Simulation summary

crystal	case	functional	remark	result
a-In-Si-O (In:Si = 5:1) containing an H_i defect	S4 (155-atom structural model)	HISS + transition-state theory with r²SCAN prefactors	a learned potential made the glass; the activation energy is too high, to judge by measurements on In-Ga-Zn oxides	Arrhenius activation energy of the defect diffusivity (q = +1, 100–400 °C) 1.38 eV; log₁₀(D₀ / cm² s⁻¹) for charge state +1, 100–400 °C -1.1
interstitial H in amorphous In2O3 (in cells of 150 atoms)	150-atom sample no. 3	r²SCAN + transition-state theory	a learned potential made the glass; the activation energy is too high, to judge by measurements on In-Ga-Zn oxides	Arrhenius activation energy of the defect diffusivity (q = +1, 100–400 °C) 1.13 eV; log₁₀(D₀ / cm² s⁻¹) for charge state +1, 100–400 °C -2.7
a-In-Ga-Zn-O (In:Ga:Zn = 1:1:4) containing an H_i defect	S4 (156-atom structural model)	HSE06 (relaxed in HSE06) + transition-state theory with r²SCAN prefactors	a learned potential made the glass; the activation energy is too high, to judge by measurements	Arrhenius activation energy of the defect diffusivity (q = +1, 100–400 °C) 0.89 eV; log₁₀(D₀ / cm² s⁻¹) for charge state +1, 100–400 °C -2.1
a-In-Hf-Zn-O (In:Hf:Zn = 3:1:2) containing an H_i defect	averaged across samples	HISS + transition-state theory with r²SCAN prefactors	a learned potential made the glass; the activation energy is too high, to judge by measurements on In-Ga-Zn oxides	Arrhenius activation energy of the defect diffusivity (q = +1, 100–400 °C) 1.31 eV
interstitial H in amorphous In-Ga-Sn oxide (In:Ga:Sn = 4:1:1)	155-atom sample no. 6	DD-PBE0 + transition-state theory with r²SCAN prefactors	a learned potential made the glass; the activation energy is too high, to judge by measurements on In-Ga-Zn oxides	Arrhenius activation energy of the defect diffusivity (q = +1, 100–400 °C) 1.55 eV; log₁₀(D₀ / cm² s⁻¹) for charge state +1, 100–400 °C -0.7
a-In-Sn-O (In:Sn = 9:1) containing an H_i defect	S4 (153-atom structural model)	HISS + transition-state theory with r²SCAN prefactors	a learned potential made the glass; the activation energy is too high, to judge by measurements on In-Ga-Zn oxides	Arrhenius activation energy of the defect diffusivity (q = +1, 100–400 °C) 1.12 eV; log₁₀(D₀ / cm² s⁻¹) for charge state +1, 100–400 °C -1.3